At the r²SCAN level, GaP (space group P63mc) (wurtzite structure, in tension along [0001], other stresses relaxed) shows a min. Ga-P distance at max. stress (neighbors defined at zero strain) of 2.37 Å and a length of the longest original Ga–P bond at the stress maximum of 2.74 Å.